Simulation summary

* amorphous InZnO_x (In/Zn = 2/1), O atom (bonded to 2 In and 2 Zn; 3.14 Å from the defect) at an O vacancy with one H 3.3 Å away (charge -1; as H on metal; the missing O was bonded to 3 In and 1 Zn; the metals nearest to the vacant site are In at 1.8 Å, In at 1.9 Å, In at 2.0 Å, In at 3.4 Å and In at 3.5 Å): DFT-r2SCAN (remark: such values missed their lab check; a learned potential made the glass; metals trap two of the electrons, and in HSE06 such forms are almost never as stable as charge +1; the sign means little, as η is near 1) C_Q(¹⁷O) 2.10 MHz, η_Q 0.90